Rh4MnTi5(1 0 1) (P4/mmm), 5.8 Å slab by r2SCAN -> surface energy γ 2.6 J/m2
BaCaZn (P4/mmm), (110) surface, 8.2 Å film by SOGGA (remark: doubtful: it includes the strain energy of another functional's geometry) -> surface energy γ 0.5 J/m2
AlMn5(1 0 0) (Cmmm), 3.9 Å slab by PBEsol (remark: doubtful) -> surface energy γ 2.8 J/m2
MgScCu2Ga2 (P-3m1), (11-20) surface, 8.5 Å film by r2SCAN+D3(BJ) -> surface energy γ 1.8 J/m2